BaZrO2Cl2 (space group P4mm), at 16 GPa
functional: DFT (PBE)
remark: doubtful
hole mass (harmonic mean over directions): 1.486 m_e

trigonal Sn2TiS6 (space group P-3m1), -0.8% biaxial strain in the (0001) plane
functional: PBE+D3(BJ)
hole mass (harmonic mean over directions): 0.968 m_e
energy relative to the unstrained cell: 1.494 meV/atom
mean in-plane stress, positive in tension: -1.312 GPa